{"compound": "YPd8Ga4", "space_group": "C2/m", "system": "Sn substituting for Ga, 1 in 8", "method": "PBEsol", "remark": "doubtful: it relaxed to a cell whose proportions differ from the given one's by over 8%", "substitution energy [eV]": 0.69}
{"compound": "H4CoO2Br2", "space_group": "C2/m, monoclinic", "method": "HSE06", "remark": "doubtful", "calculated largest gap near EF [eV]": 3.998}
{"compound": "SrCuGaN", "space_group": "P4/nmm", "method": "HSE06", "remark": "doubtful", "N(E) within ~0.2 eV of EF [states/eV per atom]": 0.218}
{"compound": "In2AlN2As", "space_group": "Imm2, orthorhombic", "system": "(100) facet, film thickness 9.2 Å", "method": "SOGGA", "electron affinity [eV]": 4.58}
{"compound": "V7Ru", "space_group": "I4/mmm", "method": "PET-OMat-S (machine-learned potential)", "volume per atom [Å³/atom]": 13.4}
{"compound": "Zr2N2O", "space_group": "C2/m, monoclinic", "system": "(100) facet, film thickness 15.6 Å", "method": "BLYP", "calculated bandgap energy [eV]": 1.09}
{"compound": "Tl2Pt2O7", "space_group": "Fd-3m", "system": "In substituting for Tl, 1 in 8", "method": "PBEsol", "substitution energy [eV]": -2.07}
{"compound": "Be2CdSe3", "space_group": "Fdd2", "method": "HSEsol", "calculated bandgap energy [eV]": 3.27}
{"compound": "GeSiC2", "space_group": "Ama2", "system": "(100) surface, 10.6 Å film", "method": "r²SCAN+SOC", "work function Φ [eV]": 4.95}
{"compound": "YGa3", "space_group": "Pm-3m, cubic", "method": "PET-OMAD-S (machine-learned potential)", "volume per atom [Å³/atom]": 18.6}
{"compound": "Cr3Si-type trimolybdenum silicide", "system": "Sr substitutional on Mo (Sr_Mo), site fraction 1/24", "method": "WC", "N(E) within ~0.4 eV of EF [states/eV per atom]": 0.514}
{"compound": "Li3Ca2Sc3", "space_group": "Amm2", "method": "LDA", "K0 [GPa]": 30}